an optimally tuned hybrid (PBE-based, with a spin-orbit correction) predicts that tetragonal Th₂N₂Po (I4/mmm) has a calculated direct–fundamental bandgap difference (optimally tuned hybrid functional) of 0.09 eV.
r2SCAN+rVV10 predicts that monoclinic LaBi₇S₁₂ (P2₁/m) has an enthalpy of formation of -0.7 eV/atom.
r2SCAN+rVV10, without spin-orbit coupling, over all directions gives AgBeAlTe3 (P21) a CBM effective mass of 0.52 m0.
DFT-r2SCAN predicts that Ta4W18SbP (P4mm) has a bulk modulus B_0 of 245 GPa.